Calculated properties

subsurface interstitial F under the Al-terminated NiAl(100) surface, the most weakly bound atom of an adsorbed layer of 10.6 F atoms/nm² (7 per cell), with the others left on the surface, most stable site up to 2.15 Å deep
functional: rev-vdW-DF2
height of the fluorine atom over the uppermost atoms of the pristine surface: -0.03 Å
shortest F–Al distance: 1.69 Å
distance between F and its nearest F neighbour in the adsorbed layer: 2.55 Å
Bader charge of the fluorine atom: -0.90 e

Ru(0001), with a quarter layer of O in hcp hollows (2×2), C atom (in C4H11NSi; bonded to 3 H and C; 3.3 Å above the adsorbate-free surface's top heavy atom) of reacted SiH3(NEt2) (split into C4H11NSi (on O and Ru) and 2 × H (on Ru)), coverage 0.99 per nm²
functional: r²SCAN on r²SCAN+rVV10 geometries
remark: other products may be lower; the hole is probably overscreened in this small cell
QTAIM charge of C in the presence of the core hole, including the hole's charge: -1.12 e
gain in QTAIM electron population of the adsorbate due to the core hole (exaggerates the charge transfer): 0.48

interstitial Ti impurity in carbon-doped silicon oxide (SiCOH) with 2 CH3 per 3 Si, q = +2, EF = Eg/2 above the VBM, average of the lowest-energy sites of all cells
functional: HSE06 on r²SCAN geometries
remark: not checked against measurements; the glass is a bond-switching model
E_sol (ref. free Ti atom): -3.10 eV

the aqueous cleavage of the Si-Cl bond of Si(SiH3)3-Cl (a cluster model of silicon after a halogen's etch) by NH3, 3 further explicit waters, etchant at 1 mol/L, associative path
functional: ωB97M-V/SMD//B3LYP-D4
remark: this method missed its lab check; no saddle was found, so a constrained structure stands in for it
ΔE_elec of the Si–Cl bond-breaking transition state TS2 vs. separated reactants: -31.7 kJ/mol

amorphous ternary oxide containing gallium and zinc in a mole ratio of 1 to 5, O atom (bonded to 1 Ga and 3 Zn; 2.73 Å from the defect) at an O vacancy (charge 0; the missing O was bonded to 5 Zn; nearest metals Zn at 1.9 Å, Zn at 2.0 Å, Zn at 2.1 Å, Zn at 2.4 Å and Zn at 2.6 Å)
functional: LAK on r²SCAN geometries
remark: such values missed their lab check; a learned potential made the glass
NQCC C_Q for ¹⁷O: -3.01 MHz

gallium aluminum phosphide GaAl3P4 (P-43m), Hf_Al defect, ordered alloy, chemical potentials referenced to the elemental phases
functional: r²SCAN with HSE06 band edges
remark: not checked against measurements
midgap formation energy: 0.69 eV
preferred defect charge q with the electron chemical potential at mid-gap: 1 e

bare Cu(111), Cl atom (bonded to 3 Cu of the surface) of the adsorbed product of the step TaCl5 → TaCl4* + Cl*, coverage 1.14 per nm²
functional: r²SCAN ΔSCF on r²SCAN+rVV10 geometries
remark: its lab check passed, but had no case like this; the product may have lower forms
Cl 2p3/2 core-level binding energy (CLBE, Fermi-level reference, aligned to one measured peak): 198.29 eV

amorphous ternary oxide containing indium and gallium in a mole ratio of 2 to 1, O atom (bonded to 2 In and 2 Ga; 3.95 Å from the defect) at interstitial H (charge +1; as a hydroxyl; nearest metals In at 2.4 Å, In at 2.4 Å, In at 2.7 Å, Ga at 2.7 Å and Ga at 2.9 Å)
functional: r²SCAN
remark: not checked against measurements; a learned potential made the glass; without the cell's charged background, about 0.2 eV higher per unit of positive charge; with the core hole its sign may differ
initial-state chemical shift of the O 1s binding energy from its mean in the defect-free film: 0.61 eV
initial-state O 1s core-level shift (CLS) from the same atom's binding energy in the pristine structure: 0.15 eV

wurtzite GaN with Ca on 8.33% of the cation sites and Ti on 8.33% of the cation sites, (0001) film at 0% biaxial strain, one quasi-random Ga40Ca4Ti4N48 cell
functional: r²SCAN
remark: not checked against measurements
unit-cell dimension a: 3.246 Å
cell parameter c: 5.216 Å

zinc-blende GaAs (F-43m), Se on As's site next to a vacancy of Ga, charge -1, spin 1/2, about Cs symmetry, nucleus: As with 4 Ga at 2.45 to 2.47 Å, 4.15 Å from the atom with the most spin, mean of 2 alike
functional: HSE06
remark: probably depends on the cell's size; the isotropic part lacks core polarization; in a test radical the isotropic part was over 25% off the all-electron value
Fermi contact hyperfine constant of ⁷⁵As: 8.55 MHz
⁷⁵As anisotropic HFCC (A∥ − A_iso)/2: 9.90 MHz

amorphous Si3N4 at surface coverages of 4.3 nm⁻² for NH2 and 4.3 nm⁻² for NH, band of the rock of NH2 bonded to Si (3 modes per cell) at the reacting site before the step N-H* + Hf(NMe2)4 → N-Hf(NMe2)3* + HNMe2, cell area 1.2 nm²
functional: rev-vdW-DF2
remark: such values missed their lab check in r2SCAN+rVV10; one small patch, and a learned potential made the glass
intensity-weighted average harmonic wavenumber: 845 1/cm

elementary step IrH(PF3)4* → Ir(PF3)4* + H* on PF3-covered Ir(111) with 1.9 preadsorbed PF3 per nm², surface cell area 1.61 nm²
functional: harmonic transition-state theory on optB88-vdW//rev-vdW-DF2
remark: the same calculation in rev-vdW-DF2 missed its lab check on clean surfaces' barriers; any barrier to entering the layer is left out; no saddle, as the path falls straight to the products; may be too fast, as any rise to the separated fragments isn't counted; further bonds break past the saddle
decadic logarithm of the reactive sticking coefficient at 300 °C in the absence of blocking by the layer: -0.1

t-Hf0.5Zr0.5O2:Er (P42/nmc) with 6.25% Er on the cation sublattice and 1.56% charge-compensating V_O on the O sublattice, epitaxially strained to the (111) plane of the polar phase at 0% biaxial strain, in its own lowest-energy orientation, single Hf15Zr15Er2O63 SQS
functional: r²SCAN+rVV10
remark: this method missed its lab check
energy relative to the polar orthorhombic Pca2_1 film: 21.9 meV per formula unit

cyclo[CH(SiH)CHCHCHCH](ad) → C5H5(ad) + SiH(ad) reaction on the Si termination of HfSi(210) (unit cell with b < c < a)
functional: harmonic transition-state theory on RPBE//rev-vdW-DF2
log10 of the rate constant of the forward reaction in s⁻¹ at 200 °C: 7.1
log10 of the rate constant of the forward reaction in s⁻¹ at 300 °C: 8.2
log10 of the rate constant of the forward reaction in s⁻¹ at 400 °C: 9.0
log10 of the reverse rate constant in s⁻¹ at 300 °C, per site at unit coverages: 5.2

a-InGaZnO (In:Ga:Zn = 1:2:1), O atom (of a hydroxyl; neighbours Zn at 2.06 Å (which has 4 O), In at 2.20 Å (6 O), In at 2.32 Å (6 O); H at 0.983 Å; 0.98 Å from the defect) at interstitial H (charge +1; as a hydroxyl; nearest metals Zn at 2.4 Å, Ga at 2.4 Å, In at 2.6 Å, In at 2.6 Å and In at 2.7 Å)
functional: r²SCAN
remark: such values missed their lab check; a learned potential made the glass
NQCC C_Q for ¹⁷O: -4.93 MHz
quadrupole asymmetry parameter η: 0.53

hafnium zirconium oxide HfZrO4 (Pc), La_Zr–H_i pair, polar orthorhombic phase, Hf and Zr in alternate (001) planes, charge 0, C1 symmetry, local vibrational mode: the highest of 2, mainly a stretch of O-H
functional: r²SCAN
remark: the neighbours' giving way would lower it by roughly 1%
single-mode anharmonic fundamental ν01: 3402 1/cm
anharmonic first-overtone frequency: 6609 1/cm
ν_anh(0→1) with D replacing H: 2510 1/cm
hydrogen-to-deuterium ratio of anharmonic vibrational wavenumbers: 1.355
relative anharmonic shift from the harmonic wavenumber: -5.2 %

a-SiO2 bearing 4.1 Si–CH3 groups per nm², one impact of a neutral 5 eV H atom, θ = 0°, aim point 0.1 Å from the topmost Si atom, impact parameters 1.28 Å to H at 1.7 Å above the top and 1.40 Å to C at 0.8 Å above the top, T = 0 K
functional: r²SCAN molecular dynamics
remark: not checked against measurements; one trajectory, not a mean; a learned potential made the glass
number of ruptured substrate bonds in the final configuration: 0.00

single F atom, free-standing graphene, 21.8° tilt grain boundary of 5- and 7-rings
functional: transition-state theory on r²SCAN+rVV10
remark: not checked against measurements; bonds of the sheet break open; the atom probably desorbs more easily than it passes; rough, by a factor of ten or more; no tunnelling
base-10 logarithm of the through-sheet barrier-crossing rate in s⁻¹ (from the landing position, 25 °C): -75.6
log10 of the prefactor for crossing the barrier through the sheet in s⁻¹, from where it lands, 25 °C: 12.0
base-10 logarithm of the through-sheet barrier-crossing rate in s⁻¹ (from the landing position, 400 °C): -26.6
log10 of the prefactor for crossing the barrier through the sheet in s⁻¹, from where it lands, 400 °C: 12.2

tetragonal GeO2, As_Ge–Si_Ge pair, charge 0, spin 1/2, about C2v symmetry, nucleus: Ge with 6 O at 1.86 to 1.91 Å, 3.48 Å from the atom with the most spin, mean of 2 alike
functional: HSE06
remark: this charge is never the stable one; the isotropic part lacks core polarization
smallest-magnitude principal value of the ⁷³Ge hyperfine tensor: -16.9 MHz
⁷³Ge principal hyperfine coupling constant of intermediate magnitude: -16.9 MHz
⁷³Ge principal hyperfine coupling constant (largest in magnitude): -17.7 MHz

a-InGaZnO (In:Ga:Zn = 1:3:6), O atom (bonded to 2 In and 2 Zn; 2.84 Å from the defect) at an O vacancy (charge 0; the missing O was bonded to 3 In and 1 Zn; nearest metals In at 2.0 Å, Zn at 2.4 Å, In at 2.5 Å, In at 2.5 Å and In at 3.0 Å)
functional: r²SCAN
remark: such values missed their lab check; a learned potential made the glass; it may ionize in a larger cell
NQCC C_Q for ¹⁷O: 3.72 MHz
quadrupole asymmetry parameter η: 0.39

hydroxylated monoclinic HfO2(001), with 7.6 bridging OH per nm², C atom (in CHO2; bonded to H and 2 O) of reacted HCOOH (split into CHO2 (on Hf) and H (on O)), coverage 0.95 per nm²
functional: r²SCAN on r²SCAN+rVV10 geometries
remark: other products may be lower
ground-state q_Bader(C): 1.68 e

ligand redistribution AlH2F(g) + BH3(g) → AlH3(g) + BH2F(g)
functional: collision-limit rate theory on ωB97M-V//ωB97X-D3(BJ)
remark: not checked against measurements; no saddle was found, and the real rate may be far lower; the pair may be trapped as a complex
upper limit to log₁₀ k at 100 °C (high-pressure limit, k in cm³ molecule⁻¹ s⁻¹): -14.6
upper limit to log₁₀ k at 200 °C (high-pressure limit, k in cm³ molecule⁻¹ s⁻¹): -13.4
upper limit to log₁₀ k at 300 °C (high-pressure limit, k in cm³ molecule⁻¹ s⁻¹): -12.6
upper limit to log₁₀ k at 400 °C (high-pressure limit, k in cm³ molecule⁻¹ s⁻¹): -12.1

a-InGaZnO (In:Ga:Zn = 3:1:1), O atom (bonded to 3 In and 1 Ga; 2.54 Å from the defect) at an O vacancy holding two H (charge 0; as two H on metals; the missing O was bonded to 4 In; nearest metals In at 2.1 Å, In at 2.2 Å, In at 2.4 Å, In at 2.6 Å and In at 3.8 Å)
functional: r²SCAN
remark: such values missed their lab check; a learned potential made the glass; the structure isn't a minimum in HSE06
NQCC C_Q for ¹⁷O: 2.60 MHz
quadrupole asymmetry parameter η: 0.66

amorphous ternary oxide containing indium and zinc in a mole ratio of 2 to 1, In atom (neighbours O at 2.02, 2.08, 2.16 and 2.18 Å; H at 1.85 Å; nearest metal In at 3.17 Å; 1.85 Å from the defect) at an O vacancy with one H 3.1 Å away (charge -1; as H on metal; the missing O was bonded to 3 In; the metals nearest to the vacant site are In at 1.5 Å, In at 2.1 Å, In at 2.4 Å, Zn at 2.4 Å and In at 3.6 Å)
functional: LAK on r²SCAN geometries
remark: such values missed their lab check, which had only other elements; a learned potential made the glass; it may ionize in a larger cell; metals trap two of the electrons, and in HSE06 such forms are almost never as stable as charge +1; includes a lasting rearrangement of the glass
¹¹⁵In quadrupolar coupling constant C_Q: 216 MHz
quadrupole asymmetry parameter η: 0.71